First-principles data

Calculations on NbTaC in Cm with AM05 (remark: doubtful: it includes the strain energy of another functional's geometry) yield a ΔH_mix relative to Nb2C (P-31m) and Ta2C (P-31m) of -2.380 meV/atom.